With r²SCAN, we obtain for tetragonal Zn-Ga-Sn compound ZnGaSn [I4mm, #107] a width of hyperbolic range of 0.00 eV and a mean interband ε2 from 800 to 2500 nm of 90.
With r²SCAN, we obtain for Pt6In2H [Fm-3m] an interband ε2 (0.5 eV) of 23, an interband ε2 (0.75 eV) of 22, an interband ε2 (1 eV) of 17, an interband ε2 (1.25 eV) of 14, an interband ε2 (1.5 eV) of 48 and an interband ε2 (2 eV) of 51.